Computed values

PBEsol + Landauer transport gives cobalt at the Σ7 twist grain boundary on the (0001) plane of hcp ruthenium (Ru-site substitution, solute areal density 2.26 nm⁻²) (remark: the same calculation in r2SCAN missed its lab check on pure metals' clean boundaries; what a magnetic solute adds depends strongly on the functional; the functionals differ on the solute's moment; may not be converged) a specific resistance of one spin channel alone (spin up) of 1.24 fΩ m² and a specific resistance of one spin channel alone (spin down) of 1.22 fΩ m². PBEsol + Landauer transport gives the hcp Ti (21-33) twin boundary (remark: the same calculation in r2SCAN missed its lab check; a lower structure may exist; may depend on the cell's size; its magnetic state is unsure) a specific resistance of one spin channel alone (spin up) of 4.49 fΩ m² and a specific resistance of one spin channel alone (spin down) of 4.48 fΩ m².